Lu3Ni6Si2 (Im-3m) by r²SCAN (remark: without LO-TO splitting) -> highest zone-center phonon 372 cm-1
CuGaTeSe (I212121) by r2SCAN+rVV10 (remark: without LO-TO splitting) -> highest zone-center phonon 227 cm-1
Sc6ReO12 (R-3) by r²SCAN (remark: without LO-TO splitting) -> highest zone-center phonon 812 cm-1
rhombohedral AuCoS2 (R-3m, #166) by r²SCAN (remark: without LO-TO splitting) -> highest zone-center phonon 439 cm-1